Calculated properties

[HSE06 on r²SCAN geometries] BAs in F4̄3m, [210] tensile deformation with full transverse and shear relaxation (remark: on a coarse k-mesh that may miss the band edges): Eg at the highest stress reached with r2SCAN = 0.00 eV